Calculations on the (10-10) surface of Fe2Co3Ge (P-3m1) (3.4 Å film) with DFT-PBEsol yield a work function Φ of 4.15 eV.
Calculations on CsRbPtBi2 (Cmcm) with DFT-PBEsol yield an enthalpy of formation of -0.35 eV atom⁻¹.
With DFT-r2SCAN, we obtain for the (010) face of NaAuSe2 (P21/c) (4.2 Å film) a specific surface energy of 0.38 J m⁻².
Calculations on GaAl4N5 (I4/m) with DFT-HSE06 yield a theoretical largest spacing between adjacent energy levels near the Fermi level of 4.825 eV and a theoretical HOMO-LUMO energy gap ΔE_HL of 4.825 eV.
With DFT-r2SCAN, we obtain for the (100) face of Nb8In (I4/mmm) (14.7 Å film) a specific surface energy of 2.60 J m⁻².
With DD-RSH-CAM, we obtain for KAlS2 (C2) a theoretical largest spacing between adjacent energy levels near the Fermi level of 5.998 eV and a theoretical HOMO-LUMO energy gap ΔE_HL of 5.998 eV.
Calculations on LaPtAl (Pnma) with r²SCAN-L yield a density of states N(E) averaged over approximately E_F ± 0.4 eV of 0.533 states/eV per atom.
Calculations on neutral V_O (next to 2 Ca and 2 Sn) in calcium metastannate (CaSnO3) (P21/c) (40-atom cell, from the pure elements) with MACE-MPA-0 (machine-learned potential) yield a defect formation enthalpy ΔH_f of 4.57 eV.
Calculations on Ca substituting for Ba in BaTiBi3 (P63/mmc) (1 in 6) with DFT-r2SCAN yield an energy of substitution of 1.24 eV.
Calculations on WSiC2 (R3m) with DFT-PBEsol yield an enthalpy of formation of 0.22 eV atom⁻¹.
With PET-OMAD-S (machine-learned potential), we obtain for Pb_Al (site 2 of 3) in ordered Ga0.25Al0.75As (P3m1) (1 in 12) an energy of substitution of 1.70 eV.
Calculations on the (11-20) face of ZrAuIn (P63/mmc) (7.2 Å film) with BLYP yield a density of states N(E) averaged over approximately E_F ± 0.2 eV of 1.015 states/eV per atom.
Calculations on T2-phase Ta5B2Ge with optB88-vdW yield a density of states N(E) averaged over approximately E_F ± 0.4 eV of 0.351 states/eV per atom.
With MACE-MPA-0+D3(BJ) (machine-learned potential), we obtain for GaSiO3 (P-31m) a min. optical phonon freq. at Γ (imag. as negative) of 175.6 1/cm.
Calculations on Zn_Cu (next to 4 Al, 4 Cu and 3 Ir) in Ir3Cu4Al3 (P-1) (1 in 12) with DFT-PBEsol yield an a of 2.818 Å, a length of lattice vector b of 5.902 Å, a c of 8.558 Å, a ⟨d_NN⟩ (dopant site, 11-fold coordination) of 2.645 Å and a change in cell volume per atom of 0.607 %.
With DFT-r2SCAN, we obtain for the (11-20) face of Ag4Al3 (R-3m) (4.3 Å film) a specific surface energy of 1.07 J m⁻².